DFT results

Formula & Space group & Case & Theory & Remark & Result \\
\hline
monoclinic Pt2LaGe2 (001) surface & #14 & - & r2SCAN & - & surface energy γ 1.15 J m-2 \\
V3B2 & P4/mbm & - & r2SCAN & - & crystal elongation from the Wulff construction 1; flatness of the equilibrium crystal habit 1.06; surface area fraction of the dominant form on the equilibrium crystal shape 38 %; average surface energy γ_avg of the Wulff particle 3.725 J m-2; 5 nm particle formation energy -0.512 eV per atom; equilibrium morphology sphericity 0.96 \\
MgSrBaTeO6 & #216 & - & HSE06 & - & optical dielectric constant 3.48; min ω_opt(Γ) 29 cm⁻¹; highest optical phonon frequency for q → 0 including the nonanalytic term 774 cm⁻¹ \\
W5Nb5Ta2 (001) surface & #12 & - & r2SCAN & - & surface energy γ 2.68 J m-2 \\
Sr3CaGa8Se16O48 & #1 & - & HSE06 & - & calculated electronic band gap Eg with SOC included 5.80 eV; D_calc 4.58 g cm⁻³; energy above the lowest-energy combination of other phases 1 meV/atom \\
Ni7Si3 & #12 & interstitial boron atom & r2SCAN & - & change in cell volume induced by one extra boron atom 9.7 Å3; change in total magnetic moment of the cell on adding one B atom 0.00 μB \\
Mg5Sr (21-30) surface & #191 & - & r2SCAN & - & surface energy γ 0.74 J m-2 \\
BaErAuSe3 & Cmcm & - & r2SCAN+rVV10 & 4f moments left out & magnetic moment per atom 0.00 μB per atom \\